r²SCAN run on (100)-oriented tetragonal Ti6IrCo surface (I4/mmm), 8.5 Å thick film (remark: doubtful) finished: work function = 4.1 eV
HSEsol run on monoclinic Au3InGaSn (P21/m), neutral vacancy on the tin sublattice, supercell of 24 atoms finished: density of states within about 0.4 eV of the Fermi level = 0.296 states/eV per atom
r2SCAN+D4 run on orthorhombic Cd3Zn5Se8 (Pmm2), neutral zinc on the cadmium site (site 2 of 3), 32-atom cell, chemical potentials of the pure elements finished: defect formation energy = -0.2 eV
HSE06 run on (100)-oriented tetragonal Pd2AuGa2 surface (P4/mbm), 3.6 Å thick film finished: density of states within about 0.2 eV of the Fermi level = 0.419 states/eV per atom